DFT results

Zr2Fe2Ir2GaAl (P-4m2) by r²SCAN -> unscreened plasma energy of free electrons 2.87 eV, least unscreened plasma energy over polarisations 2.69 eV, lowest plasmon 15.86 eV, sunlight absorbed by an opaque piece 51 %, daylight through a 10 nm film 31 %, width of hyperbolic range 0.00 eV
ZnSn(BO3)2 (R-3) by r²SCAN -> electrons per atom (filled shells, B 2p) 1.0, band centre from the valence band top (filled shells, B 2p) -4.69 eV, electrons per atom (filled shells, O 2p) 5.0, band centre from the valence band top (filled shells, O 2p) -3.07 eV
MgSnF6 (P312) by r²SCAN -> gap slope with pressure 51.4 meV/GPa, computed gap slope with log volume -2.66 eV, computed least direct gap slope with log volume -3.28 eV, hydrostatic bulk modulus 51.7 GPa
C22H26CdN8O6 (P-1) by r2SCAN+rVV10 -> electrons per atom (filled shells, N 2p) 3.3, band centre from the valence band top (filled shells, N 2p) -5.51 eV, electrons per atom (filled shells, H 1s) 0.7, band centre from the valence band top (filled shells, H 1s) -5.59 eV
Mg3TiPt4 (P4/mmm) by r²SCAN -> bulk modulus 145 GPa
caesium zinc phosphate (Pnma) by r²SCAN -> mean electron effective mass 0.45 electron masses
Ta2NiPd6 (P42/mnm) by r²SCAN -> absorption of a small sphere in water (400 to 700 nm) 9.4 μm²/μm³, absorption of a small sphere in water (700 to 1350 nm) 3.9 μm²/μm³
Sc3Pt4Al (P4/mmm) by r²SCAN -> resistivity times mean free path along worst axis 16.4 ×10⁻¹⁶ Ω m²
V2WCr3 (Cmmm) by r²SCAN -> states at the Fermi level 0.73 per eV per atom
TlBaTeBr (R-3m) by r²SCAN -> r2SCAN gap without the coupling 2.05 eV
CaYPtZn (Amm2) by r²SCAN -> field gradient Vzz (Ca) -1.68 ×10²¹ V/m², field gradient's asymmetry (Ca) 0.54, quadrupole coupling size (Ca) 1.66 MHz, highest NQR line (Ca) 0.345 MHz, field gradient Vzz (Y) 4.83 ×10²¹ V/m², field gradient's asymmetry (Y) 0.98
CsBaAu3H6 (R3) by r2SCAN shifted to the HSE06 gap -> refractive index at 589 nm (across c) 2.17, refractive index at 589 nm (along c) 2.00
Mg2Ir5PtB2 (P4/mbm) by r²SCAN -> states at Fermi level with spin-orbit coupling 0.53 per eV per atom, cohesive energy with spin-orbit coupling 5.66 eV/atom
Cs2Mg(SeO4)2·6H2O Tutton's salt by r²SCAN -> quadrupole coupling size (Mg) 3.91 MHz, highest NQR line (Mg) 1.12 MHz, field gradient Vzz (Se) -1.38 ×10²¹ V/m², field gradient's asymmetry (Se) 0.87
BN (Fmm2) by r2SCAN+rVV10 -> hole mass (along c) 0.67 m_e, hole mass (along a) 0.83 m_e, hole mass (along b) 1.9 m_e
La2Pd3InGa4 (P-4m2) by r²SCAN -> states at the Fermi level per eV per atom of its element (La 5d) 0.78, states at the Fermi level per eV per atom of its element (La 4f) 0.080, states at the Fermi level per eV per atom of its element (Pd 4d) 0.22, states at the Fermi level per eV per atom of its element (In 5s) 0.014, states at the Fermi level per eV per atom of its element (In 5p) 0.25, states at the Fermi level per eV per atom of its element (Ga 4s) 0.032
AuMo6Te6 (C2) by r2SCAN+rVV10 -> electrons per atom (filled shells, Te 5p) 4.3, band centre from the Fermi level (filled shells, Te 5p) -2.87 eV
LaScHfIr2 (I-4m2), 193Ir Mössbauer spectrum by r²SCAN -> isomer shift against Ir metal (Ir) 2.57 mm/s
Ca4Pd2Au5 (P2/m) by r²SCAN -> electrons per atom (filled shells, Pd 4d) 9.6, band centre from the Fermi level (filled shells, Pd 4d) -2.79 eV, electrons per atom (filled shells, Au 5d) 9.8, band centre from the Fermi level (filled shells, Au 5d) -4.57 eV
Mn3FeP2 (Pmc21) by r²SCAN -> mean Bader charge (Mn) 0.69 e, mean Bader charge (Fe) 0.25 e, mean Bader charge (P) -1.16 e
Ba4GaSbO8 (Cmmm) by r²SCAN -> electrons per atom (filled shells, Sb 5s) 0.7, band centre from the valence band top (filled shells, Sb 5s) -7.75 eV, electrons per atom (filled shells, Sb 5p) 1.1, band centre from the valence band top (filled shells, Sb 5p) -4.32 eV, electrons per atom (filled shells, O 2p) 5.2, band centre from the valence band top (filled shells, O 2p) -1.61 eV
Cu3NiO6 (Cmmm) by r2SCAN+U -> mean Bader charge (Cu) 1.39 e, mean Bader charge (Ni) 1.45 e, mean Bader charge (O) -0.94 e
Hf3Fe2 (P4/mmm) by r²SCAN -> shear modulus 68.0 GPa, Young's modulus 175 GPa, Poisson ratio 0.28, density 12.8 g/cm³, hydrostatic bulk modulus 135 GPa, universal anisotropy index 0.16
CaSbAsO6 (P-31c) by r²SCAN -> hole mass (in the ab plane) 8.6 m_e, hole mass (along c) 3.5 m_e